Simulation summary

| Crystal | Space group | System | Functional | Remark | γ$_{surf}$ [J/m^2] |
|---|---|---|---|---|---|
| BiGa$_{7}$Al$_{24}$N$_{32}$(20$\bar{1}$) surface | Cm | - | DFT-r2SCAN | may be polar | 2.52 |
| BaMn2Fe4O11 | P63/mmc | (10-11) surface | r²SCAN+U | may be polar | 1.27 |